Within r2SCAN, an Er-for-Si substitution (Er_Si) in zinc-blende Ge0.5Si0.5 (off-center erbium in the +1 charge state, ordered host model) (remark: rough, as its electronic state depends on the k-points; sensitive to a small gap between the defect's levels) is found to have a k_stretch(Er–Ge) for the Ge closest to Er among those adjacent to it or to its initial site of 7.0 eV/Å², an Er–Ge stretching force constant for the 2nd nearest Ge atom among the neighbors of Er and of its initial site of 6.2 eV/Å² and an Er–Ge bond-stretching force constant (3rd to 4th closest Ge atoms among the neighbours of Er and of its original site) of 5.2 eV/Å².